First-principles data

Compound & Symmetry & Case & Method & Remark & Result & measured \\
\hline
calcium cyanamide & R-3m & - & PBEsol & - & lowest optical phonon frequency at Γ (imaginary shown as negative) 249.1 cm^-1; direction-averaged lattice contribution to the thermal conductivity at 300 K 16.10 W/m-K; in-plane (⊥ c) lattice thermal conductivity at 300 K 15.73 W/m-K; phonon thermal conductivity along the c-axis at 300 K 16.83 W/m-K; direction-averaged lattice contribution to the thermal conductivity at 300 K with every element isotopically pure 16.31 W/m-K & - \\
3C-silicon carbide & - & [110] axis strained by -2.4%, remaining dimensions unchanged & PBE+D3(BJ) & - & electron band mass 0.29 m₀ & unstrained SiC (zincblende, F-43m): electron mass = 0.31 m_e \\
Hf2VTiN4 & I4/mmm & - & PET-OMat-S (machine-learned potential) & not the ground state & VRH shear modulus G 130.5 GPa; Hill-averaged Young's modulus 331.8 GPa; c11 500.6 GPa; c12 107.8 GPa; c13 106.8 GPa; c33 528.5 GPa & - \\
LuNi2 Laves phase & - & - & PBEsol & doubtful & ħω_p (directional average) 3.261 eV; directionally averaged resistivity–mean free path product 15.54 10⁻¹⁶ Ω m² & - \\